Compound & Case & Functional & Remark & Result \\
\hline
amorphous indium-gallium oxide (1:5 In:Ga) & Ga atom (bonded to 5 O at 1.88 to 2.00 Å) (the lower in coupling of 2 such), defect-free, quenched sample 4 & HSE06 on r2SCAN geometries & such values missed their lab check; a learned potential made the glass & quadrupole coupling C_Q of ⁷¹Ga -24.7 MHz \\
amorphous 1:1:2 indium-gallium-zinc oxide & Ga atom (bonded to 4 O; 3.57 Å from the defect) at an O vacancy (charge 0; the missing O was bonded to 2 Ga and 1 Zn; nearest metals Ga at 1.5 Å, Ga at 1.7 Å, Zn at 2.0 Å, Zn at 3.5 Å and Ga at 3.6 Å) & LAK on r2SCAN geometries & such values missed their lab check; a learned potential made the glass & quadrupole coupling C_Q of ⁷¹Ga 13.1 MHz \\
amorphous indium-gallium oxide (1:2 In:Ga) & Ga atom (bonded to 5 O; 2.67 Å from the defect) at interstitial H (charge -1; as a hydroxyl; nearest metals Ga at 2.4 Å, In at 2.6 Å, Ga at 2.7 Å, Ga at 2.8 Å and Ga at 3.1 Å) & LAK on r2SCAN geometries & such values missed their lab check; a learned potential made the glass; metals trap two of the electrons, and in HSE06 such forms are almost never as stable as charge +1; includes a lasting rearrangement of the glass & quadrupole coupling C_Q of ⁷¹Ga 20.5 MHz \\
amorphous gallium-zinc oxide (2:1 Ga:Zn) & Ga atom (bonded to 4 O; 2.81 Å from the defect) at an O vacancy (charge +2; the missing O was bonded to 2 Ga and 1 Zn; nearest metals Zn at 2.4 Å, Ga at 2.5 Å, Ga at 2.8 Å, Ga at 2.9 Å and Zn at 3.3 Å) & HSE06 on r2SCAN geometries & such values missed their lab check; a learned potential made the glass & quadrupole coupling C_Q of ⁷¹Ga 18.5 MHz \\
amorphous 1:4:1 indium-gallium-zinc oxide & Ga atom (bonded to 4 O; 2.83 Å from the defect) at an O vacancy (charge +2; the missing O was bonded to 1 In, 2 Ga and 1 Zn; nearest metals In at 2.4 Å, Ga at 2.5 Å, Zn at 2.7 Å, Ga at 2.8 Å and Zn at 3.2 Å) & LAK on r2SCAN geometries & such values missed their lab check; a learned potential made the glass; includes a lasting rearrangement of the glass & quadrupole coupling C_Q of ⁷¹Ga 15.9 MHz \\
amorphous gallium-zinc oxide (5:1 Ga:Zn) & Ga atom (bonded to 4 O; 3.69 Å from the defect) at interstitial H (charge -1; as a hydroxyl; nearest metals Ga at 2.5 Å, Ga at 2.8 Å, Ga at 2.8 Å, Ga at 2.8 Å and Zn at 3.2 Å) & r2SCAN meta-GGA & such values missed their lab check; a learned potential made the glass; metals trap two of the electrons & quadrupole coupling C_Q of ⁷¹Ga 26.7 MHz; field-gradient asymmetry η 0.16 \\
amorphous gallium-zinc oxide (1:1 Ga:Zn) & Ga atom (bonded to 5 O; 2.30 Å from the defect) at interstitial H (charge +1; as a hydroxyl; nearest metals Zn at 2.3 Å, Ga at 2.3 Å, Zn at 2.4 Å, Ga at 2.6 Å and Ga at 2.6 Å) & r2SCAN meta-GGA & such values missed their lab check; a learned potential made the glass & quadrupole coupling C_Q of ⁷¹Ga 12.3 MHz; field-gradient asymmetry η 0.04 \\
amorphous 3:2:1 indium-gallium-zinc oxide & Ga atom (bonded to 4 O; 3.96 Å from the defect) at an O vacancy holding one H (charge +1; as H on metal; the missing O was bonded to 1 In, 1 Ga and 2 Zn; nearest metals In at 2.0 Å, Zn at 2.1 Å, Zn at 2.3 Å, Ga at 2.5 Å and In at 3.6 Å) & LAK on r2SCAN geometries & such values missed their lab check; a learned potential made the glass; includes a lasting rearrangement of the glass & quadrupole coupling C_Q of ⁷¹Ga -15.4 MHz \\
amorphous Ga2O3 & Ga atom (bonded to 5 O; 3.08 Å from the defect) at an O vacancy (charge +2; the missing O was bonded to 3 Ga; nearest metals Ga at 1.7 Å, Ga at 2.1 Å, Ga at 2.8 Å, Ga at 3.1 Å and Ga at 3.6 Å) & LAK on r2SCAN geometries & such values missed their lab check; a learned potential made the glass; includes a lasting rearrangement of the glass & quadrupole coupling C_Q of ⁷¹Ga 23.1 MHz \\